Calculated properties

beta-Ga₂O₃, In substituting for Ga paired with the O self-interstitial, charge -2, on the O site with 3 Ga at 1.84 to 1.94 Å and the Ga site with 6 O at 1.94 to 2.07 Å, atom: Ga with 5 O at 1.88 to 1.94 Å, 1.9 Å from the defect; r2SCAN meta-GGA; net Bader charge on Ga in the ground state 1.95 e; defect-induced change in the Bader charge on gallium 0.04 e